| Formula | Space group | Case | Theory | Remark | Result |
|---|---|---|---|---|---|
| β-silicon carbide | - | Cl_C, 3C polytype, charge +2, spin 1/2, about Td symmetry, nucleus: Cl with 4 Si at 2.30 to 2.31 Å, part of the defect, 2.3 Å from the atom with the most spin | r2SCAN on HSE06 geometries | the cell is far too small for this state | ³⁵Cl quadrupole coupling constant 0.00 MHz; atomic spin population (Voronoi partitioning) 0.011 electrons |
| tetragonal titanium trialuminide | I4/mmm | V_Ti–Cl complex, Cl coordinated by 3 Ti and 9 Al, one Al displaced from its site onto the Ti sublattice, vacancy formation energy included, Cl referenced to Cl₂ gas and removed Ti to elemental Ti | r2SCAN | not checked against measurements | E_sol (no ZPE) 3.11 eV; E_sol (with ZPE) 3.14 eV |
| MoCl₅ adsorbate on Mo(110) | - | - | r2SCAN+rVV10//rev-vdW-DF2 | the same calculation in rev-vdW-DF2 missed its lab check; some starts fell apart, so it may be short-lived | adsorption energy (negative values indicate binding) -6.95 eV; formation energy E_f with respect to solid molybdenum and gaseous HCl and H₂ -7.72 eV |
| bare wurtzite ZnO(10-10) | - | ordered monolayer of the thiol C18H38S (R-SH → RS* + H*, R = octadecyl, H* on a surface anion), Γ = 3.98 molecules nm⁻², 2/cell | rev-vdW-DF2 | this kind of calculation missed its lab check | molecular layer thickness, taken as the vertical distance from the uncoated surface's top atom to the layer's top atom, H not counted 18.0 Å |